Formula  Symmetry  Functional  Result
C16H30NiO6  P-1  r2SCAN+rVV10 shifted to the HSE06 gap  refractive index at 589 nm (at 48° from a) 1.54; refractive index at 589 nm (at 45° from c) 1.70; refractive index at 589 nm (at 43° from a) 1.77
CsRb2VO4  Pmn21  r2SCAN shifted to the HSE06 gap  refractive index at 589 nm (along a) 1.73; refractive index at 589 nm (along b) 1.74; refractive index at 589 nm (along c) 1.73
C16H9N3O2  Cc  r2SCAN+rVV10 shifted to the HSE06 gap  refractive index at 589 nm (along b) 1.65; refractive index at 589 nm (at 25° from c) 2.09; refractive index at 589 nm (at 30° from a) 2.27
ThPoS  Pnma  r2SCAN+rVV10 shifted to the HSE06 gap  refractive index at 589 nm (along a) 4.12; refractive index at 589 nm (along b) 4.30; refractive index at 589 nm (along c) 4.17
BaPdCl4  Pbcn  r2SCAN+rVV10 shifted to the HSE06 gap  refractive index at 589 nm (along a) 2.02; refractive index at 589 nm (along b) 2.10; refractive index at 589 nm (along c) 1.81
TaF5  C2/c  r2SCAN+rVV10 shifted to the HSE06 gap  refractive index at 589 nm (along c) 1.52; refractive index at 589 nm (along b) 1.61; refractive index at 589 nm (perpendicular to the bc plane) 1.64
GaPSe2S2  C2  r2SCAN+rVV10 shifted to the HSE06 gap  refractive index at 589 nm (along b) 2.58; refractive index at 589 nm (at 59° from a) 2.62; refractive index at 589 nm (at 15° from c) 2.68
C11H12ClO4P  P-1  r2SCAN+rVV10 shifted to the HSE06 gap  refractive index at 589 nm (at 11° from c) 1.56; refractive index at 589 nm (at 45° from a) 1.83; refractive index at 589 nm (at 44° from b) 1.98
MgCoBr4  C2/m  r2SCAN+U+rVV10 shifted to the HSE06 gap  refractive index at 589 nm (nearly perpendicular to the bc plane) 1.93; refractive index at 589 nm (at 3° from c) 1.97; refractive index at 589 nm (along b) 1.98
Na5V3F14  Cccm  r2SCAN+U shifted to the HSE06 gap  refractive index at 589 nm (along a) 1.47; refractive index at 589 nm (along b) 1.46; refractive index at 589 nm (along c) 1.48
Na4AgVCl8  Cmmm  r2SCAN+U+rVV10 shifted to the HSE06 gap  refractive index at 589 nm (along a) 1.73; refractive index at 589 nm (along b) 1.71; refractive index at 589 nm (along c) 2.17
Tl2PbHfS4  C2/c  r2SCAN+rVV10 shifted to the HSE06 gap  refractive index at 589 nm (at 38° from c) 3.34; refractive index at 589 nm (along b) 3.42; refractive index at 589 nm (at 18° from a) 3.44
MoO2  R3m  r2SCAN+U+rVV10 shifted to the HSE06 gap  refractive index at 589 nm (across c) 4.00; refractive index at 589 nm (along c) 2.31
RbEuW2O8  C2/c  r2SCAN shifted to the HSE06 gap  refractive index at 589 nm (at 29° from c) 2.00; refractive index at 589 nm (at 21° from a) 2.04; refractive index at 589 nm (at 17° from b) 2.06
Rb2ZnSnCl6  P1  r2SCAN+rVV10 shifted to the HSE06 gap  refractive index at 589 nm (at 36° from b) 1.81; refractive index at 589 nm (at 13° from a) 1.83; refractive index at 589 nm (nearly perpendicular to the ab plane) 1.86
CuPtF6  P-1  r2SCAN shifted to the HSE06 gap  refractive index at 589 nm (at 6° from a) 1.82; refractive index at 589 nm (at 25° from b) 1.83; refractive index at 589 nm (nearly perpendicular to the ab plane) 1.88
RbSrH2F  P4/mmm  r2SCAN shifted to the HSE06 gap  refractive index at 589 nm (across c) 1.62; refractive index at 589 nm (along c) 1.60
Rb2CoF5  Pmmm  r2SCAN+U shifted to the HSE06 gap  refractive index at 589 nm (along a) 1.46; refractive index at 589 nm (along b) 1.49; refractive index at 589 nm (along c) 1.49
Ca2LaNbO6  P21/c  r2SCAN shifted to the HSE06 gap  refractive index at 589 nm (at 47° from c) 2.05; refractive index at 589 nm (at 12° from a) 2.09; refractive index at 589 nm (along b) 2.09
Ni2CoSbO6  P1  r2SCAN+U shifted to the HSE06 gap  refractive index at 589 nm (at 45° from b) 2.35; refractive index at 589 nm (at 51° from b) 2.42; refractive index at 589 nm (at 31° from a) 2.75
Cs3Pr2TmS6  C2/m  r2SCAN+rVV10 shifted to the HSE06 gap  refractive index at 589 nm (perpendicular to the ab plane) 2.22; refractive index at 589 nm (along b) 2.31; refractive index at 589 nm (along a) 2.32
Cs3Rb2AtO6  C2/m  r2SCAN shifted to the HSE06 gap  refractive index at 589 nm (along a) 1.85; refractive index at 589 nm (along b) 1.87; refractive index at 589 nm (perpendicular to the ab plane) 1.89
C10H17NO6  P21  r2SCAN+rVV10 shifted to the HSE06 gap  refractive index at 589 nm (at 29° from a) 1.59; refractive index at 589 nm (along b) 1.61; refractive index at 589 nm (at 39° from c) 1.63
Rb2NaNpF6  P-1  r2SCAN shifted to the HSE06 gap  refractive index at 589 nm (at 5° from a) 1.49; refractive index at 589 nm (at 27° from b) 1.49; refractive index at 589 nm (at 44° from c) 1.53